Calculated properties

1. hexagonal CuSe, pressure: 2.5 GPa: r2SCAN+rVV10 D(E) averaged from about 0.4 eV below to about 0.4 eV above EF 0.305 states/eV per atom
2. WMo3N4 in Fmm2: PET-MAD-S 1.6 (machine-learned potential) atomic volume 10.1 Å³ per atom
3. SnGeO4 in I-4: MACE-MPA-0+D3(BJ) (machine-learned potential) atomic volume 19.0 Å³ per atom
4. W3C in Pnma, biaxial ε∥ = -0.8%, (010) plane: MACE-MPA-0 (machine-learned potential) elastic strain energy 2.204 meV/atom, direction-averaged in-plane stress σip (positive for tension) -3.252 GPa
5. CO2 in P3_121, pressure: 5 GPa: PBE a 4.028 angstrom, cell length c 4.594 angstrom, crystallographic density Dx 3.397 g cm⁻³, average nearest-neighbor distance 1.396 angstrom, avg. NN distance at the C site (4 neighbors) 1.399 angstrom [experiment: CO2 (dry ice, Pa-3) at ambient pressure: density = 1.563 g/cm³]
6. ScInN2 in R-3m: r²SCAN atomic volume 12.1 Å³ per atom
7. WSSe in P-3m1: GFN1-xTB (tight binding) c33 80.46 GPa, c44 14.55 GPa, Poisson's ratio (Voigt–Reuss–Hill average) 0.233
8. beta-KBiS2: PBE lowest ω_opt(Γ) (< 0 if imaginary) 63.82 cm-1, mean clamped-ion dielectric constant 7.496, long-wavelength refractive index n∞ averaged over polarisation directions 2.738